First-principles data

one Mo adatom on strained Cu(110) (εxx = εyy = +3%)
functional: transition-state theory on PBEsol with r2SCAN+rVV10's prefactor
remark: not checked against measurements; the adatom is metastable, as it's lower once it enters or rearranges the surface
hopping rate per path in the second easiest direction at 25 °C: 1.2e-14 s⁻¹
hopping rate per path in the second easiest direction at 100 °C: 2.4e-09 s⁻¹
hopping rate per path in the second easiest direction at 250 °C: 0.0026 s⁻¹
hopping rate per path in the second easiest direction at 400 °C: 5.8 s⁻¹

adsorbed N monomer on clean W2N(001) in the tetragonal β-Mo2N-type phase
functional: transition-state theory on RPBE with rev-vdW-DF2's prefactor
remark: the same calculation in r2SCAN+rVV10 missed its lab check on barriers; the adatom is metastable, as it's lower once it enters or rearranges the surface; the surface is metastable, as it has a lower form
hopping rate per path in the second easiest direction at 25 °C: 0.012 s⁻¹
hopping rate per path in the second easiest direction at 100 °C: 12 s⁻¹
hopping rate per path in the second easiest direction at 250 °C: 33000 s⁻¹
hopping rate per path in the second easiest direction at 400 °C: 2.6e+06 s⁻¹

one copper atom adsorbed on the bare (001) face of β-phase Mo2N
functional: transition-state theory on rev-vdW-DF2
remark: the same calculation in r2SCAN+rVV10 missed its lab check on barriers
hopping rate per path in the second easiest direction at 25 °C: 8e-06 s⁻¹
hopping rate per path in the second easiest direction at 100 °C: 0.031 s⁻¹
hopping rate per path in the second easiest direction at 250 °C: 390 s⁻¹
hopping rate per path in the second easiest direction at 400 °C: 72000 s⁻¹

single Ru adatom on W(110) with Sb in a quarter of its top layer
functional: transition-state theory on PBEsol with r2SCAN+rVV10's prefactor
remark: not checked against measurements; the adatom is metastable, as it's lower once it enters or rearranges the surface; the adatom is partly embedded, or the surface buckles under it; the added element's arrangement is assumed
hopping rate per path in the second easiest direction at 25 °C: 7.3e-12 s⁻¹
hopping rate per path in the second easiest direction at 100 °C: 4e-07 s⁻¹
hopping rate per path in the second easiest direction at 250 °C: 0.099 s⁻¹
hopping rate per path in the second easiest direction at 400 °C: 98 s⁻¹

isolated Mo adatom on Mo(211)
functional: transition-state theory on RPBE with r2SCAN+rVV10's prefactor
remark: the same calculation in r2SCAN+rVV10 missed its lab check on barriers
hopping rate per path in the second easiest direction at 25 °C: 9.3e-24 s⁻¹
hopping rate per path in the second easiest direction at 100 °C: 1.1e-16 s⁻¹
hopping rate per path in the second easiest direction at 250 °C: 1.4e-08 s⁻¹
hopping rate per path in the second easiest direction at 400 °C: 0.00042 s⁻¹

isolated Ru adatom on Co(10-10)
functional: transition-state theory on RPBE
remark: the same calculation in r2SCAN+rVV10 missed its lab check on barriers
hopping rate per path in the second easiest direction at 25 °C: 5e-07 s⁻¹
hopping rate per path in the second easiest direction at 100 °C: 0.0027 s⁻¹
hopping rate per path in the second easiest direction at 250 °C: 48 s⁻¹
hopping rate per path in the second easiest direction at 400 °C: 11000 s⁻¹

single fluorine atom on the clean, distorted (100) face of cubic TaN
functional: transition-state theory on RPBE with rev-vdW-DF2's prefactor
remark: the same calculation in r2SCAN+rVV10 missed its lab check on barriers; a soft, vacancy-free slab, unlike the real crystal
hopping rate per path in the second easiest direction at 25 °C: 1.2e-07 s⁻¹
hopping rate per path in the second easiest direction at 100 °C: 0.00098 s⁻¹
hopping rate per path in the second easiest direction at 250 °C: 30 s⁻¹
hopping rate per path in the second easiest direction at 400 °C: 9100 s⁻¹

isolated W adatom on Ru(10-10)
functional: transition-state theory on PBEsol
remark: the same calculation in r2SCAN+rVV10 missed its lab check on barriers
hopping rate per path in the second easiest direction at 25 °C: 3.3e-12 s⁻¹
hopping rate per path in the second easiest direction at 100 °C: 1.8e-07 s⁻¹
hopping rate per path in the second easiest direction at 250 °C: 0.047 s⁻¹
hopping rate per path in the second easiest direction at 400 °C: 47 s⁻¹

single Pt adatom on Pt(110)-(1×2), with missing rows
functional: transition-state theory on r2SCAN+rVV10
remark: this method missed its lab check on barriers; the program warned about an electronic state; the slab's magnetism may be an artefact
hopping rate per path in the second easiest direction at 25 °C: 4.2e-17 s⁻¹
hopping rate per path in the second easiest direction at 100 °C: 2.6e-11 s⁻¹
hopping rate per path in the second easiest direction at 250 °C: 0.00010 s⁻¹
hopping rate per path in the second easiest direction at 400 °C: 0.46 s⁻¹

a single Ni adatom on bare NiSi(010), in the setting Pnma, whose b is the shortest axis
functional: transition-state theory on rev-vdW-DF2 with r2SCAN+rVV10's prefactor
remark: the same calculation in r2SCAN+rVV10 missed its lab check on barriers; the thin slab distorts; the surface is metastable, as it has a lower form
hopping rate per path in the second easiest direction at 25 °C: 2.4e-23 s⁻¹
hopping rate per path in the second easiest direction at 100 °C: 3.3e-16 s⁻¹
hopping rate per path in the second easiest direction at 250 °C: 4.5e-08 s⁻¹
hopping rate per path in the second easiest direction at 400 °C: 0.0015 s⁻¹

single Ge_ad on bare, dimerized Si(100) (buckled, p(2×2))
functional: transition-state theory on HSE06//r2SCAN+rVV10 with r2SCAN+rVV10's prefactor
remark: the same calculation in r2SCAN+rVV10 missed its lab check on barriers; probably depends on the cell's size; assumes that the spin changes freely along the path
hopping rate per path in the second easiest direction at 25 °C: 0.00048 s⁻¹
hopping rate per path in the second easiest direction at 100 °C: 0.90 s⁻¹
hopping rate per path in the second easiest direction at 250 °C: 4900 s⁻¹
hopping rate per path in the second easiest direction at 400 °C: 570000 s⁻¹

single Zn adatom on bare α-quartz SiO2(0001), closed by siloxane bridges
functional: transition-state theory on PBEsol
remark: the same calculation in r2SCAN+rVV10 missed its lab check on barriers; the prefactor is assumed, and may be tenfold off; only a scale, as the barrier is under 3 kT
hopping rate per path in the second easiest direction at 25 °C: 5.1e+12 s⁻¹
hopping rate per path in the second easiest direction at 100 °C: 6.7e+12 s⁻¹
hopping rate per path in the second easiest direction at 250 °C: 9.8e+12 s⁻¹
hopping rate per path in the second easiest direction at 400 °C: 1.3e+13 s⁻¹

isolated Ru adatom on Rh(110)
functional: transition-state theory on RPBE with PBEsol's prefactor
remark: the same calculation in r2SCAN+rVV10 missed its lab check on barriers; functionals disagree on its spin
hopping rate per path in the second easiest direction at 25 °C: 2.2e-12 s⁻¹
hopping rate per path in the second easiest direction at 100 °C: 1.3e-07 s⁻¹
hopping rate per path in the second easiest direction at 250 °C: 0.038 s⁻¹
hopping rate per path in the second easiest direction at 400 °C: 41 s⁻¹

isolated Ru adatom on the bare GaAs(110) surface
functional: transition-state theory on rev-vdW-DF2 with r2SCAN+rVV10's prefactor
remark: the same calculation in r2SCAN+rVV10 missed its lab check on barriers; it lies within the top layers, so is no ordinary adatom; assumes that the spin changes freely along the path; functionals disagree on its spin
hopping rate per path in the second easiest direction at 25 °C: 3.6e-24 s⁻¹
hopping rate per path in the second easiest direction at 100 °C: 5.7e-17 s⁻¹
hopping rate per path in the second easiest direction at 250 °C: 9.1e-09 s⁻¹
hopping rate per path in the second easiest direction at 400 °C: 0.00032 s⁻¹

isolated Pt adatom on the bare GaN(10-10) surface
functional: transition-state theory on r2SCAN+rVV10
remark: this method missed its lab check on barriers
hopping rate per path in the second easiest direction at 25 °C: 2.2e-13 s⁻¹
hopping rate per path in the second easiest direction at 100 °C: 2.4e-08 s⁻¹
hopping rate per path in the second easiest direction at 250 °C: 0.013 s⁻¹
hopping rate per path in the second easiest direction at 400 °C: 19 s⁻¹

isolated Cu adatom on the bare AlN(10-10) surface
functional: transition-state theory on rev-vdW-DF2 with r2SCAN+rVV10's prefactor
remark: the same calculation in r2SCAN+rVV10 missed its lab check on barriers
hopping rate per path in the second easiest direction at 25 °C: 0.00012 s⁻¹
hopping rate per path in the second easiest direction at 100 °C: 0.29 s⁻¹
hopping rate per path in the second easiest direction at 250 °C: 2000 s⁻¹
hopping rate per path in the second easiest direction at 400 °C: 270000 s⁻¹

single Cu adatom on bare rutile TiO2(110)
functional: transition-state theory on r2SCAN+rVV10
remark: this method missed its lab check on barriers; the program warned about an electronic state; may depend on the cell and k-mesh; depends on the slab's thickness
hopping rate per path in the second easiest direction at 25 °C: 3.5e-10 s⁻¹
hopping rate per path in the second easiest direction at 100 °C: 1e-05 s⁻¹
hopping rate per path in the second easiest direction at 250 °C: 1.3 s⁻¹
hopping rate per path in the second easiest direction at 400 °C: 890 s⁻¹

a single Cu adatom on Al(110)
functional: transition-state theory on r2SCAN+rVV10
remark: this method missed its lab check on barriers; the adatom is metastable, as it's lower once it enters or rearranges the surface
hopping rate per path in the second easiest direction at 25 °C: 1.2e-10 s⁻¹
hopping rate per path in the second easiest direction at 100 °C: 4.1e-06 s⁻¹
hopping rate per path in the second easiest direction at 250 °C: 0.61 s⁻¹
hopping rate per path in the second easiest direction at 400 °C: 450 s⁻¹